First-principles data

| Compound | Space group | System | Method | Result | experiment |
|---|---|---|---|---|---|
| γ-InSe | R3m | at 3 GPa | r²SCAN+D3(BJ) | lattice constant a 3.945 Å; unit cell dimension c 24.20 Å; crystal density 5.919 g/cm3; mean distance to the closest neighbouring atom 2.613 Å; shortest center-to-vertex distance in the Se coordination polyhedron 2.613 Å; largest Se–ligand distance in the first coordination shell 2.614 Å | InSe (rhombohedral, R3m) at ambient pressure: a = 4 Å (X-ray diffraction), density 5.59 g/cm³ |
| Sc2MnAgC | P4/mmm | - | r²SCAN | lattice constant a 4.570 Å; unit cell dimension c 3.896 Å; crystal density 5.402 g/cm3; mean distance to the closest neighbouring atom 2.294 Å; shortest center-to-vertex distance in the Mn coordination polyhedron 1.948 Å; largest Mn–ligand distance in the first coordination shell 1.948 Å | - |
| MgBe2ZnS4 | P-42m | +1% biaxial strain in the (001) plane | HSE06 | lattice constant a 5.191 Å; unit cell dimension c 5.273 Å; crystal density 2.757 g/cm3; mean distance to the closest neighbouring atom 2.212 Å; shortest center-to-vertex distance in the Zn coordination polyhedron 2.345 Å; largest Zn–ligand distance in the first coordination shell 2.345 Å | - |
| HfS2 | Pca21 | - | r²SCAN | lattice constant a 6.372 Å; unit-cell parameter b 6.054 Å; unit cell dimension c 6.153 Å; crystal density 6.789 g/cm3; mean distance to the closest neighbouring atom 2.526 Å | HfS2 (hexagonal, P-3m1): density 6 g/cm³ |
| Fr2PdH6 | Fm-3m | at 2 GPa | r²SCAN | lattice constant a 8.819 Å; crystal density 5.409 g/cm3; mean distance to the closest neighbouring atom 1.969 Å; shortest center-to-vertex distance in the H coordination polyhedron 1.625 Å; largest H–ligand distance in the first coordination shell 1.625 Å; volumetric strain -11.18 % | - |
| In3PAsSb | Imm2 | - | r²SCAN | lattice constant a 4.381 Å; unit-cell parameter b 4.381 Å; unit cell dimension c 18.53 Å; crystal density 5.342 g/cm3; mean distance to the closest neighbouring atom 2.651 Å | - |
| Sn2Se3 | P-3m1 | - | rVV10 | lattice constant a 4.095 Å; unit cell dimension c 9.448 Å; crystal density 5.740 g/cm3; mean distance to the closest neighbouring atom 2.851 Å | - |
| W2RuNi | P4/mmm | - | r²SCAN | lattice constant a 3.811 Å; unit cell dimension c 3.824 Å; crystal density 15.77 g/cm3; mean distance to the closest neighbouring atom 2.695 Å | - |